At the transition-state theory on optB88-vdW//r²SCAN+rVV10 level, MoF6 adsorbed on a full inhibitor layer of acetic acid (bound by AcOH + OH* → C2H3O2* + H2O; 5.4 per nm²), less one molecule per cell, on amorphous Al2O3 with 7.2 OH per nm² (1.11 nm² cell, gas at 10 Pa) (remark: not checked against measurements; one patch of a glass that a learned potential made; the reference layer relaxed to a lower form; the slab has a lower form; with estimated vibrations) shows a log10 of the fractional coverage of physisorbed or chemisorbed intact molecules in equilibrium with the gas at 400 °C, not counting reactions of -7.4.
At the r²SCAN on r²SCAN+rVV10 geometries level, an O atom (in C6H15HfO3; bonded to C and Hf; one of 3 alike) of the adsorbed product of the step O-H* + Hf(OEt)4 → O-Hf(OEt)3* + EtOH on α-cristobalite SiO$_{2}$(101) with 4.9 Q³ silanols/nm² (surface coverage 0.61 nm⁻²) (remark: the product may have lower forms) shows an O Bader charge (ground state) of -1.21 e, an O Bader charge (core-hole state, incl. hole charge) of -0.69 e, a number of electrons gained by the adsorbate on core-hole formation from Bader analysis, which overestimates the charge transfer of 0.12 and a spread of initial-state O 1s binding-energy shifts over like sites (maximum minus minimum) of 0.29 eV.
At the optB88-vdW on rev-vdW-DF2 geometries level, an ordered monolayer of the thiol C11H22S (R-SH → RS* + H*, R = undec-10-enyl, H* on a surface anion) on bare monoclinic HfO$_{2}$(-111) substrate (coverage 4.58 molecules nm⁻², 2 per surface cell) (remark: this kind of calculation missed its lab check; such changes were mostly too negative; protons moved, so the layer isn't quite the equation's product) shows a Φ$_{coated}$ − Φ$_{uncoated}$ (step in E$_{vac}$ at zero band bending) of -0.47 eV.
According to DFT (r2SCAN), hydrogen interstitial (H_i) in amorphous InGaZnO$_{4}$ (charge +1, H bonded to an O whose In neighbours lie at 2.05 and 2.12 Å, next O at 1.76 Å from the H) (remark: a learned potential made the glass; this method's wavenumbers just missed their lab check) has an O-H stretching frequency in the harmonic approximation of 3417 1/cm, a d_O-H of 0.978 Å and a Bader charge on H of 0.61 e.
At the optB88-vdW//r²SCAN+rVV10 level, the reaction Ru(tmm)(CO)3 → C7H5O3Ru* + H* (by C-H scission; Ru(tmm)(CO)3 = tricarbonyl(trimethylenemethane)ruthenium) at a full inhibitor layer of trimethoxy(propyl)silane (bound by Si(nPr)(OMe)3 → SiC6H15O3* + ½ H2; 1.9 per nm²) on clean Ru(0001) surface (1.57 nm² supercell) (remark: not checked against measurements; the inhibitors move aside, over an unknown barrier) shows a ΔE, separated reactants → adsorbed products of -0.25 eV.